First-principles data

Calculations on the pre-reaction complex of the gas-phase protolysis TaF₅ + CH₃CH(CH₃)OH → Ta(CH₃CH(CH₃)O)F₄ + HF (2S+1 = 1) with r2SCAN-D4//ωB97X-D3(BJ) (remark: not checked against measurements) yield a ΔH(298 K) relative to separated reactants of -111.5 kJ/mol.

With DFT-LDA, we obtain for TiO₂ in the rutile structure with Ti partially replaced by Al and Ta (4 and 4, respectively, in 8 formula units) (stress-free P4̄21m cell, most stable ordering found, in the frame of the ideal rutile cell with a ≤ b) (remark: the same calculation in PBEsol on the r2SCAN+rVV10 structure missed its lab check) a high-frequency dielectric constant along a of 4.68, a relative permittivity at optical frequencies for E ∥ b of 4.68 and an ε^∞_cc of 4.89.